First-principles data

Within DFT (r2SCAN), BLiO₄Si(112) surface in I-4 is found to have a surface energy of 1.28 J/m².
Within DFT (r2SCAN), Ga₇Te₈Zn(01-15) surface in R3m is found to have a surface energy of 0.21 J/m².
Within DFT (r2SCAN), the (10-10) surface of BaPt5 in P6/mmm is found to have a surface energy of 1.46 J/m².
Within r2SCAN+rVV10, N₂SeTa₂(0001) surface in P-3m1 (terminated at a different atomic plane) is found to have a surface energy of 0.79 J/m².
BPt₂(10-10) surface in P6₃/mmc was studied in r2SCAN+rVV10, where its surface energy equals 1.59 J/m².
Within DFT (r2SCAN), CaCuSi(0001) surface in P6₃/mmc is found to have a surface energy of 1.20 J/m².
Al₃Pd₂Th(11-20) surface in P6/mmm was studied in r2SCAN+rVV10, where its surface energy equals 1.89 J/m².
Within DFT-PBE, CsIn₅Y₄(001) surface in P4/mmm (terminated at a different atomic plane) is found to have a surface energy of 0.39 J/m².
Ba₈Ge₈H₃(001) surface in Pm was studied in r2SCAN+rVV10, where its surface energy equals 0.48 J/m².
BaCaPd(100) surface in P4/nmm was studied in DFT (r2SCAN), where its surface energy equals 0.42 J/m².
The (0001) surface of LaZrRe4 in P-3m1 (another cut) was studied in DFT-PBE, where its surface energy equals 1.36 J/m².
CPa(001) surface in P4/mmm was studied in r2SCAN+rVV10, where its surface energy equals 0.24 J/m².